## tetragonal Ba3PbS4 (space group P4/mmm, tetragonal)
LDA results
calculated electronic band gap: 1.46 eV

## W2PtCo2Si4 (space group P3m1)
PBEsol results
calculated electronic band gap: 0.00 eV

## trigonal Ru7Rh2Ni (space group P3m1, trigonal), biaxial ε_∥ = -4.5%, (0001) plane
MS-B86bl results
calculated electronic band gap: 0.00 eV

## WMnFeZn (space group F-43m), on the lattice of WMnFeAl
WC results
calculated electronic band gap: 0.00 eV

## Tl2YBiS4 (space group P2/m), on the lattice of K2YBiS4
r2SCAN results
calculated electronic band gap: 1.10 eV

## monoclinic Hf2ZrTiO8 (space group C2/m, monoclinic), biaxial ε_∥ = +0.5%, (001) plane
DD-r²SCANH results
calculated electronic band gap: 4.59 eV

## C16H8N2 (space group P-1), at 1.5 GPa
non-SCC DFTB+LJ (tight binding) results
calculated electronic band gap: 2.09 eV

## trigonal GeWS2Se2 (space group P-3m1, trigonal)
HSE06 results
calculated electronic band gap: 0.00 eV

## Ti2IrCo (space group R-3m)
vdW-DF results
calculated electronic band gap: 0.00 eV

## triclinic C17H22O5S (space group P1, triclinic), at 6 GPa
RS-DDH results
calculated electronic band gap: 5.51 eV

## AuSnBi (space group P3m1)
HSE06 results
calculated electronic band gap: 0.00 eV

## rhombohedral MgAlInSiO6 (space group R3, rhombohedral)
PBE0 results
calculated electronic band gap: 6.17 eV

## NaZr2Cl6 (space group P-31m)
SCAN results
calculated electronic band gap: 0.00 eV

## orthorhombic La4PtO8 (space group Cmmm, orthorhombic), at 6 GPa
LDA results
calculated electronic band gap: 1.64 eV

## rhombohedral Pt6Ga8Si (space group R-3, rhombohedral)
HSE06 results
calculated electronic band gap: 0.00 eV

## triclinic C10H8Cl2F2N2Pt (space group P-1, triclinic)
HSE06+D3(BJ) results
calculated electronic band gap: 3.72 eV